Task: estimate the DFT-r2SCAN result for an O atom (bonded to 2 Ga and 1 Zn; 3.44 Å from the defect) at an O vacancy with one H 3.9 Å away (charge -1; as H on metal; the missing O was bonded to 3 Ga; the metals nearest to the vacant site are Ga at 1.3 Å, Ga at 1.5 Å, Zn at 1.8 Å, Zn at 3.2 Å and Zn at 3.3 Å) in amorphous gallium zinc oxide with an atomic Ga:Zn ratio of 1:1 (remark: not checked against measurements; a learned potential made the glass; metals trap two of the electrons; without the cell's charged background, about 0.2 eV higher per unit of positive charge; with the core hole its sign may differ).
Answer: initial-state contribution to the O 1s binding energy shift from the average over O atoms in the defect-free film -0.34 eV and ΔEB(O 1s, initial state) with respect to the same site in the defect-free cell -0.03 eV

Q: What does DFT-r2SCAN give for an O atom (bonded to 3 Ga; 3.02 Å from the defect) at interstitial H (charge -1; as H on metal; nearest metals Ga at 1.7 Å, In at 1.9 Å, In at 2.4 Å, Ga at 2.9 Å and Ga at 3.4 Å) in amorphous indium gallium oxide with an atomic In:Ga ratio of 1:2 (remark: not checked against measurements; a learned potential made the glass; usually not the lowest form at this charge; without the cell's charged background, about 0.2 eV higher per unit of positive charge; with the core hole its sign may differ)?
A: The initial-state contribution to the O 1s binding energy shift from the average over O atoms in the defect-free film is -0.09 eV and the ΔEB(O 1s, initial state) with respect to the same site in the defect-free cell is -0.28 eV.

Q: What does DFT-r2SCAN give for an O atom (bonded to 2 In and 2 Zn; to 3 In and 1 Zn without the defect; 3.77 Å from the defect) at interstitial H (charge -1; as a hydroxyl; nearest metals Zn at 2.3 Å, Zn at 2.4 Å, Zn at 2.4 Å, In at 2.7 Å and Zn at 2.8 Å) in amorphous indium zinc oxide with an atomic In:Zn ratio of 1:3 (remark: not checked against measurements; a learned potential made the glass; it may ionize in a larger cell; metals trap two of the electrons, and in HSE06 such forms are almost never as stable as charge +1; includes a lasting rearrangement of the glass; without the cell's charged background, about 0.2 eV higher per unit of positive charge; with the core hole its sign may differ)?
A: The initial-state contribution to the O 1s binding energy shift from the average over O atoms in the defect-free film is -0.20 eV and the ΔEB(O 1s, initial state) with respect to the same site in the defect-free cell is -0.12 eV.

Q: What does DFT-r2SCAN give for an O atom (bonded to 4 In; 3.99 Å from the defect) at an O vacancy (charge 0; the missing O was bonded to 2 In and 1 Ga; nearest metals Ga at 1.6 Å, In at 1.9 Å, In at 2.6 Å, Ga at 3.1 Å and In at 3.6 Å) in amorphous In-Ga oxide (In:Ga = 2:1) (remark: not checked against measurements; a learned potential made the glass; with the core hole its sign may differ)?
A: The initial-state contribution to the O 1s binding energy shift from the average over O atoms in the defect-free film is -0.08 eV and the ΔEB(O 1s, initial state) with respect to the same site in the defect-free cell is -0.13 eV.

Task: estimate the DFT-r2SCAN result for an O atom (bonded to 2 Ga and 1 Zn; 2.76 Å from the defect) at interstitial H (charge +1; as a hydroxyl; nearest metals Ga at 2.3 Å, Ga at 2.5 Å, Ga at 2.5 Å, Ga at 2.7 Å and Zn at 2.8 Å) in amorphous Ga-Zn oxide (Ga:Zn = 2:1) (remark: not checked against measurements; a learned potential made the glass; includes a lasting rearrangement of the glass; without the cell's charged background, about 0.2 eV higher per unit of positive charge; with the core hole its sign may differ).
Answer: initial-state contribution to the O 1s binding energy shift from the average over O atoms in the defect-free film -0.25 eV and ΔEB(O 1s, initial state) with respect to the same site in the defect-free cell 0.08 eV

Task: estimate the DFT-r2SCAN result for an O atom (bonded to 3 In and 1 Zn; 2.96 Å from the defect) at an O vacancy with one H 2.8 Å away (charge -1; as H on metal; the missing O was bonded to 3 In; the metals nearest to the vacant site are In at 1.5 Å, In at 1.9 Å, In at 2.3 Å, In at 2.8 Å and In at 3.4 Å) in amorphous indium zinc oxide with an atomic In:Zn ratio of 5:1 (remark: not checked against measurements; a learned potential made the glass; metals trap two of the electrons, and in HSE06 such forms are almost never as stable as charge +1; without the cell's charged background, about 0.2 eV higher per unit of positive charge; with the core hole its sign may differ).
Answer: initial-state contribution to the O 1s binding energy shift from the average over O atoms in the defect-free film -0.05 eV and ΔEB(O 1s, initial state) with respect to the same site in the defect-free cell -0.02 eV

Task: estimate the DFT-r2SCAN result for an O atom (bonded to 2 In and 1 Ga; 3.30 Å from the defect) at an O vacancy with one H 4.1 Å away (charge -1; as H on metal; the missing O was bonded to 2 Ga and 1 Zn; the metals nearest to the vacant site are In at 2.0 Å, In at 2.1 Å, In at 2.4 Å, Ga at 2.8 Å and Ga at 3.5 Å) in amorphous InGaZnO4 (remark: not checked against measurements; a learned potential made the glass; it may ionize in a larger cell; metals trap two of the electrons, and in HSE06 such forms are almost never as stable as charge +1; without the cell's charged background, about 0.2 eV higher per unit of positive charge; with the core hole its sign may differ).
Answer: initial-state contribution to the O 1s binding energy shift from the average over O atoms in the defect-free film -0.49 eV and ΔEB(O 1s, initial state) with respect to the same site in the defect-free cell 0.00 eV

Q: What does DFT-r2SCAN give for an O atom (bonded to 1 Ga and 3 Zn; 3.34 Å from the defect) at an O vacancy (charge 0; the missing O was bonded to 4 Zn; nearest metals Zn at 1.5 Å, Zn at 1.8 Å, Zn at 1.9 Å, Zn at 2.5 Å and Zn at 3.3 Å) in amorphous gallium zinc oxide with an atomic Ga:Zn ratio of 1:5 (remark: not checked against measurements; a learned potential made the glass; with the core hole its sign may differ)?
A: The initial-state contribution to the O 1s binding energy shift from the average over O atoms in the defect-free film is 0.16 eV and the ΔEB(O 1s, initial state) with respect to the same site in the defect-free cell is 0.28 eV.